formula	case	method	⟨d(B–C)⟩ over 3 C neighbors of the defect B [Å]
4H-silicon carbide	boron interstitial defect (B_i), 4H phase, +1 charge state, C_3v configuration	HSE06 at r2SCAN's lattice	1.733